Simulation summary

## Rb2SiGeH6 (Pm)
DFT (LDA) results
longitudinal sound velocity v$_l$ (polycrystalline): 3.141 km s⁻¹
v$_t$ (polycrystal): 1.745 km s⁻¹
Debye temperature derived from elastic moduli: 228.7 K

## ScAgS2 (P-421m)
PET-OMat-S (machine-learned potential) results
enthalpy of formation: -1.19 eV per atom

## MgZn4SSe4 (I-4m2), +1% uniaxial strain along [001]
DFT (PBEsol) results
calculated lowest direct band-gap energy E$_{dir}$: 1.536 eV

## ZnAlAsS (R3m, rhombohedral), ε$_{biax}$ = -3.6% in the (0001) plane
WC results
energy difference ΔE with respect to the unstrained lattice: 27.10 meV per atom
average in-plane stress (σ$_{xx}$ + σ$_{yy}$)/2 (tensile > 0): -5.889 GPa